We ran Boltzmann equation in r2SCAN on Na3VO4 [Pmn2_1] (temperature: 300) and found that its average lattice thermal conductivity at 300 K (r2SCAN) is 3.6 W/m-K.

We ran Boltzmann equation in r2SCAN on RhAsS [Pca2_1] (temperature: 300) and found that its average lattice thermal conductivity at 300 K (r2SCAN) is 28.4 W/m-K.

We ran Boltzmann equation in r2SCAN on Ba3Sc2O5Cl2 [I4/mmm] (temperature: 300) and found that its average lattice thermal conductivity at 300 K (r2SCAN) is 3.88 W/m-K, its κ_lat along the lowest-conductivity axis (T = 300 K, BTE, r²SCAN) is 1.23 W/m-K, its κph anisotropy ratio (max/min, 300 K, r2SCAN-BTE) is 4.25, its mean ratio of phonon line width to phonon frequency at 300 K (DFT-BTE, r2SCAN) is 2.3 % and its proportion of κL due to wave-like phonon tunnelling at 300 K (Boltzmann equation, r2SCAN) is 6 %.

When CuZn2GaTe4 [I-42m] (temperature: 300) is calculated with Boltzmann equation in r2SCAN, the average lattice thermal conductivity at 300 K (r2SCAN) is 12.2 W/m-K, the κ_lat along the lowest-conductivity axis (T = 300 K, BTE, r²SCAN) is 12.07 W/m-K, the κph anisotropy ratio (max/min, 300 K, r2SCAN-BTE) is 1.01, the mean ratio of phonon line width to phonon frequency at 300 K (DFT-BTE, r2SCAN) is 1.0 % and the proportion of κL due to wave-like phonon tunnelling at 300 K (Boltzmann equation, r2SCAN) is 1 %.